We ran DFT (LDA) on BiGa2In2P2Sb (P3m1) (1 + 1 superlattice) and found that its DOS near E_F (about ±0.4 eV) is 0.231 states/eV per atom.